{"formula": "reaction Ru(EtCp)(dmpd)* → Ru(EtCp)* + dmpd* on Ru(10-15)", "case": "dmpd: 2,4-dimethylpentadienyl", "xc": "harmonic transition-state theory on optB88-vdW//rev-vdW-DF2", "remark": "the same calculation in rev-vdW-DF2 missed its lab check on barriers; the barrier may be far too high, as the path may not begin at the reactant's lowest pose", "decadic logarithm of the forward rate coefficient in s⁻¹ at 200 °C": 6.6, "decadic logarithm of the forward rate coefficient in s⁻¹ at 300 °C": 7.7, "decadic logarithm of the forward rate coefficient in s⁻¹ at 400 °C": 8.4, "base-10 logarithm of the per-site reverse rate constant in s⁻¹ at 300 °C and unit coverages": -11.9, "log10 of the probability of reaction per surface impingement from the gas at 300 °C": 0.0}
{"formula": "MoCl adsorbed on C-precovered Mo(110) with 5.3 C atoms per nm²", "case": "surface cell area 1.12 nm²", "xc": "RPBE//rev-vdW-DF2", "remark": "the same calculation in rev-vdW-DF2 missed its lab check on clean surfaces; the surface itself rearranges; the layer rearranges into a higher form than its reference, and a lower one may exist; the layer has a lower arrangement that the search missed", "formation energy E_f with respect to solid molybdenum and gaseous HCl and H₂ [eV]": -1.77, "adsorption energy penalty vs. the clean surface (positive = weaker binding) [eV]": -1.32}
{"formula": "aqueous conversion of [Pb(HO2)(H2O)4]⁺ (roughly square pyramidal, singlet, ligand bound by 1 O, protonated at O) to [Pb(HO2)(H2O)3]⁺ (seesaw, singlet, ligand bound by 1 O, protonated at O)", "case": "balanced by liquid water; ligand, in any protonation state: peroxide", "xc": "PBE0-D3(BJ)/SMD//B3LYP-D4 with no outer waters", "remark": "not checked against measurements", "standard Gibbs free energy change at 25 °C [kJ mol⁻¹]": -10.5}
{"formula": "the reaction RuH2(PF3)4(g) + SiH3CH3(g) → RuSi(s) + 4 PF3(g) + 2 H2(g) + CH4(g)", "xc": "r2SCAN+rVV10//rev-vdW-DF2", "remark": "this method missed its lab check, putting depositions too far uphill", "reaction energy from total electronic energies [eV]": 1.43, "thermodynamic driving force as ΔG of reaction at 200 °C, each gas at 1 bar [eV]": -2.17, "thermodynamic driving force as ΔG of reaction at 300 °C, each gas at 1 bar [eV]": -2.86, "thermodynamic driving force as ΔG of reaction at 400 °C, each gas at 1 bar [eV]": -3.53}
{"formula": "oxygen vacancy in amorphous indium–gallium oxide (In:Ga atomic ratio 3:1)", "case": "simulation cell of 180 atoms, sample ID 4", "xc": "r2SCAN + transition-state theory", "remark": "a learned potential made the glass; not checked against measurements; corrected for the glass's own relaxation; a lower path may be missing", "log10(D [cm²/s]) (q = +2, T = 100 °C)": -19.7, "log10(D [cm²/s]) (q = +2, T = 200 °C)": -15.8, "log10(D [cm²/s]) (q = +2, T = 300 °C)": -13.4, "log10(D [cm²/s]) (q = +2, T = 400 °C)": -11.7}
{"formula": "SiCl₄ on the bare nickel (100) surface", "case": "molecular adsorption, coverage 1.04 nm⁻²", "xc": "r2SCAN+rVV10", "remark": "at best metastable, as a reacted form is lower in r2SCAN+rVV10", "Q_Bader(adsorbate), net [e]": -0.05, "Φ(with adsorbate) − Φ(without adsorbate) [eV]": -0.96, "absolute value of the Hirshfeld magnetic moment on the adsorbate [μB]": 0.03}
{"formula": "gas-phase reaction InFCl2 → InFCl + Cl", "xc": "ωB97M-V//PBE0-D3(BJ)", "remark": "not checked against measurements", "bond dissociation enthalpy (BDE) at 298 K [kJ mol⁻¹]": 358.9, "Gibbs free energy of reaction at 298 K and 1 bar [kJ mol⁻¹]": 318, "Gibbs free energy of reaction at 500 K and 1 bar [kJ mol⁻¹]": 290, "Gibbs free energy of reaction at 700 K and 1 bar [kJ mol⁻¹]": 262}
{"formula": "clean (111) facet of Cu", "case": "RuO4 adsorbed on a full inhibitor layer of methanesulfonic acid (bound by MeSO3H → CH3SO3* + ½ H2; 5.4 per nm²), less one molecule per cell,, 1.48 nm² slab cell, gas phase at 10 Pa", "xc": "transition-state theory on optB88-vdW//r2SCAN+rVV10", "remark": "not checked against measurements; the inhibitors move aside, over an unknown barrier; the reference layer relaxed to a lower form; with estimated vibrations", "log10 of the fractional coverage of physisorbed or chemisorbed intact molecules in equilibrium with the gas at 250 °C, not counting reactions": 0.0}
{"formula": "Al(CH₃CH(CH₂)CH₃)Br₂* on Al-terminated Al₃Ta(110)", "xc": "detailed balance with unit sticking on optB88-vdW//rev-vdW-DF2", "remark": "the same calculation in rev-vdW-DF2 missed its lab check on binding energies", "log10 of the desorption rate constant in s⁻¹ at 200 °C": -5.0, "log10 of the desorption rate constant in s⁻¹ at 300 °C": -1.0, "log10 of the desorption rate constant in s⁻¹ at 400 °C": 1.8}
{"formula": "methylated amorphous SiO₂ model of SiOCH (2.8 × 10¹⁴ Si-CH₃/cm², 1.4 × 10¹⁴ OH/cm²) following chemisorption by O-H* + MoOF₄ → O-MoOF₃* + HF", "case": "reaction MoOF3* + H2 → MoHF3(OH)*, 1.45 nm² supercell", "xc": "HSE06-D3(BJ)//r2SCAN+rVV10", "remark": "not checked against measurements; one patch of a glass that a learned potential made; the reference surface relaxed to a lower form; the slab may have a lower form", "transition-state energy referenced to the reactants at infinite separation [eV]": 2.14, "reaction energy with the products still adsorbed, referenced to the separated reactants [eV]": 0.95}
{"formula": "N_i at the (131) twin boundary in TiSi₂ (C54)", "case": "solute density 2.74 per nm², axis labels chosen so that a < b < c", "xc": "r2SCAN meta-GGA", "shortest N–Si interatomic distance [Å]": 1.82, "shortest N–Ti interatomic distance [Å]": 2.04, "Bader-analysis charge state of the nitrogen solute (negative = electrons gained) [e]": -2.30, "normal expansion relative to the clean grain boundary [Å]": 0.11}
{"formula": "amorphous hydrogenated silicon carbonitride (a-SiCN:H) containing 21 at.% hydrogen (Si₄₆N₃₂C₂₆H₂₈ model)", "case": "one CH4 molecule, activated complex at the bottleneck of one simulation box, ring composition Si7C5N2, nearest atom of the unperturbed glass 1.33 Å from the center, minimum guest–host separation r(H···H) = 1.50 Å", "xc": "r2SCAN+rVV10", "remark": "the glass is a bond-switching model; bonds of the glass change; for the intact gas, which may also react with the glass", "7th highest harmonic frequency of the guest (host atoms fixed) [cm^-1]": 1370, "8th highest harmonic frequency of the guest (host atoms fixed) [cm^-1]": 1350, "9th highest harmonic frequency of the guest (host atoms fixed) [cm^-1]": 1340, "10th highest harmonic frequency of the guest (host atoms fixed) [cm^-1]": 760, "11th highest harmonic frequency of the guest (host atoms fixed) [cm^-1]": 560, "12th highest harmonic frequency of the guest (host atoms fixed) [cm^-1]": 400}
{"formula": "amorphous ternary oxide containing indium and zinc in a mole ratio of 1 to 3", "case": "Zn atom (bonded to 4 O at 1.92 to 2.05 Å) (the higher in coupling of 2 such), quenched structure 2, no defects", "xc": "HSE06 on r2SCAN geometries", "remark": "such values missed their lab check; a learned potential made the glass", "⁶⁷Zn C_Q [MHz]": 21.1}
{"formula": "Si(100) (2×1) reconstructed surface with every dimer atom capped by one H", "case": "reaction Si-H* + MoO2Cl2 → Si-Cl* + MoHO2Cl at a full inhibitor layer of butylphosphonic acid (bound by BuPO3H2 + H* → PC4H10O3* + H2; 5.1 per nm²), less one molecule per cell,, 1.18 nm² supercell", "xc": "HSE06-D3(BJ)//r2SCAN+rVV10", "remark": "not checked against measurements", "reaction energy with the products still adsorbed, referenced to the separated reactants [eV]": -0.47, "reaction energy to the fully separated products, referenced to the separated reactants [eV]": 0.92}
{"formula": "second transition state of the Si-N bond-breaking wet-etch reaction of Si(OH)₃-NHSiH₃ (SiN_x cluster model) with aqueous NH₂O⁻", "case": "3 further explicit waters, etchant at 1 mol/L, associative path; at this point: H transfer", "xc": "B3LYP-D4/C-PCM", "Si(central)–N(leaving) bond length [Å]": 1.933, "imaginary frequency magnitude [cm^-1]": 993}
{"formula": "uncovered (110) face of tungsten", "case": "surface W atom (bonded to 10 W, and to Cl of the adsorbate; level with the adsorbate-free surface's top heavy atom; one of 4 alike) beside reacted SiH2Cl2 (split into SiH2 (on W) and 2 × Cl (on W)), adsorption density 0.88 nm⁻²", "xc": "r2SCAN ΔSCF on r2SCAN+rVV10 geometries", "remark": "its lab check passed, but had no case like this; other products may be lower", "Fermi-referenced W 4f7/2 XPS binding energy calibrated to a single measured peak [eV]": 31.28, "W 4f7/2 core-level shift with respect to the substrate line [eV]": -0.11, "initial-state contribution to the substrate-referenced tungsten 4f7/2 binding-energy shift [eV]": 0.05, "W 4f7/2 core-level shift from the substrate line (final-state part only) [eV]": -0.16}